Simulation summary

Crystal; Space group; Method; Result
La2Y3Au4; P21/c, #14; DFT-r2SCAN; "mean Bader charge (La) 1.41 e; mean Bader charge (Y) 1.65 e; mean Bader charge (Au) -1.94 e"
HfTa4B6; Cmmm, #65; DFT-r2SCAN; "mean Bader charge (Hf) 1.72 e; mean Bader charge (Ta) 1.15 e; mean Bader charge (B) -1.05 e"